DFT results

formula; space group; system; functional; highest thermodynamically stable charge state [e]; lowest stable charge state q [e]
ordered Mg0.125Zn0.875Se; F-43m; Rh_Mg, chemically ordered alloy; hybrid DFT (HSE06); 1; -1